When Mg2ZnTe3 (space group Cc) (temperature: 300, mass of: Te, mass: 32.1) is calculated with Boltzmann equation in r2SCAN+rVV10, with Te's mass set to 32.1, the r2SCAN BTE 4ph share of heat-carrying phonon scattering at T = 300 K with mass substitution on one element is 11.4 %, the phonon mean free path at 50% cumulative lattice thermal conductivity at 300 K (BTE, r2SCAN, one element's mass changed) is 163.4 nm, the lattice thermal conductivity along the a axis at 300 K from the Boltzmann transport equation in r2SCAN with the atomic mass of one element changed is 7.84 W/m·K, the b-axis lattice thermal conductivity at 300 K (BTE, r2SCAN) with the atomic mass of one element changed is 6.70 W/m·K and the κph ∥ c (300 K, phonon BTE, DFT-r2SCAN, modified mass for one element) is 7.95 W/m·K.

We ran Boltzmann equation in r2SCAN+rVV10, with Cd's mass set to 200.6 on the magnesium cadmium telluride MgCd2Te3 (space group Cc, monoclinic) (temperature: 300, mass of: Cd, mass: 200.6) and found that its r2SCAN BTE 4ph share of heat-carrying phonon scattering at T = 300 K with mass substitution on one element is 21.0 %, its phonon mean free path at 50% cumulative lattice thermal conductivity at 300 K (BTE, r2SCAN, one element's mass changed) is 167.4 nm, its lattice thermal conductivity along the a axis at 300 K from the Boltzmann transport equation in r2SCAN with the atomic mass of one element changed is 2.42 W/m·K, its b-axis lattice thermal conductivity at 300 K (BTE, r2SCAN) with the atomic mass of one element changed is 2.29 W/m·K and its κph ∥ c (300 K, phonon BTE, DFT-r2SCAN, modified mass for one element) is 2.59 W/m·K.

We ran Boltzmann equation in r2SCAN+rVV10, with Mg's mass set to 112.4 on zincblende MgSe (temperature: 300, mass of: Mg, mass: 112.4) and found that its r2SCAN BTE 4ph share of heat-carrying phonon scattering at T = 300 K with mass substitution on one element is 13.0 %, its phonon mean free path at 50% cumulative lattice thermal conductivity at 300 K (BTE, r2SCAN, one element's mass changed) is 100.2 nm, its lattice thermal conductivity along the a axis at 300 K from the Boltzmann transport equation in r2SCAN with the atomic mass of one element changed is 13.80 W/m·K, its b-axis lattice thermal conductivity at 300 K (BTE, r2SCAN) with the atomic mass of one element changed is 13.80 W/m·K and its κph ∥ c (300 K, phonon BTE, DFT-r2SCAN, modified mass for one element) is 13.80 W/m·K.

We ran Boltzmann equation in r2SCAN+rVV10, with Hg's mass set to 24.3 on the mercury beryllium telluride Hg2BeTe3 (space group Cmc2_1, orthorhombic) (temperature: 300, mass of: Hg, mass: 24.3) and found that its r2SCAN BTE 4ph share of heat-carrying phonon scattering at T = 300 K with mass substitution on one element is 30.4 %, its phonon mean free path at 50% cumulative lattice thermal conductivity at 300 K (BTE, r2SCAN, one element's mass changed) is 24.1 nm, its lattice thermal conductivity along the a axis at 300 K from the Boltzmann transport equation in r2SCAN with the atomic mass of one element changed is 1.69 W/m·K, its b-axis lattice thermal conductivity at 300 K (BTE, r2SCAN) with the atomic mass of one element changed is 1.84 W/m·K and its κph ∥ c (300 K, phonon BTE, DFT-r2SCAN, modified mass for one element) is 1.99 W/m·K.

We ran Boltzmann equation in r2SCAN+rVV10, with Hg's mass set to 112.4 on the magnesium mercury telluride MgHg2Te3 (space group Cc, monoclinic) (temperature: 300, mass of: Hg, mass: 112.4) and found that its r2SCAN BTE 4ph share of heat-carrying phonon scattering at T = 300 K with mass substitution on one element is 36.4 %, its phonon mean free path at 50% cumulative lattice thermal conductivity at 300 K (BTE, r2SCAN, one element's mass changed) is 14.2 nm, its lattice thermal conductivity along the a axis at 300 K from the Boltzmann transport equation in r2SCAN with the atomic mass of one element changed is 0.59 W/m·K, its b-axis lattice thermal conductivity at 300 K (BTE, r2SCAN) with the atomic mass of one element changed is 0.55 W/m·K and its κph ∥ c (300 K, phonon BTE, DFT-r2SCAN, modified mass for one element) is 0.60 W/m·K.

We ran Boltzmann equation in r2SCAN+rVV10, with In's mass set to 4 on the indium aluminum arsenide InAl7As8 (space group F-43m, cubic) (temperature: 300, mass of: In, mass: 4.0) and found that its r2SCAN BTE 4ph share of heat-carrying phonon scattering at T = 300 K with mass substitution on one element is 13.9 %, its phonon mean free path at 50% cumulative lattice thermal conductivity at 300 K (BTE, r2SCAN, one element's mass changed) is 396.8 nm, its lattice thermal conductivity along the a axis at 300 K from the Boltzmann transport equation in r2SCAN with the atomic mass of one element changed is 63.97 W/m·K, its b-axis lattice thermal conductivity at 300 K (BTE, r2SCAN) with the atomic mass of one element changed is 63.97 W/m·K and its κph ∥ c (300 K, phonon BTE, DFT-r2SCAN, modified mass for one element) is 63.97 W/m·K.

When the magnesium cadmium oxide MgCd7O8 (space group P3m1, trigonal) (temperature: 300, mass of: Mg, mass: 112.4) is calculated with Boltzmann equation in r2SCAN, with Mg's mass set to 112.4, the r2SCAN BTE 4ph share of heat-carrying phonon scattering at T = 300 K with mass substitution on one element is 15.8 %, the phonon mean free path at 50% cumulative lattice thermal conductivity at 300 K (BTE, r2SCAN, one element's mass changed) is 22.7 nm, the lattice thermal conductivity along the a axis at 300 K from the Boltzmann transport equation in r2SCAN with the atomic mass of one element changed is 7.08 W/m·K, the b-axis lattice thermal conductivity at 300 K (BTE, r2SCAN) with the atomic mass of one element changed is 7.08 W/m·K and the κph ∥ c (300 K, phonon BTE, DFT-r2SCAN, modified mass for one element) is 9.68 W/m·K.

When Cu2SiSe3 (space group Cc, monoclinic) (temperature: 300, mass of: Se, mass: 127.6) is calculated with Boltzmann equation in r2SCAN, with Se's mass set to 127.6, the r2SCAN BTE 4ph share of heat-carrying phonon scattering at T = 300 K with mass substitution on one element is 13.2 %, the phonon mean free path at 50% cumulative lattice thermal conductivity at 300 K (BTE, r2SCAN, one element's mass changed) is 121.1 nm, the lattice thermal conductivity along the a axis at 300 K from the Boltzmann transport equation in r2SCAN with the atomic mass of one element changed is 3.58 W/m·K, the b-axis lattice thermal conductivity at 300 K (BTE, r2SCAN) with the atomic mass of one element changed is 3.56 W/m·K and the κph ∥ c (300 K, phonon BTE, DFT-r2SCAN, modified mass for one element) is 3.82 W/m·K.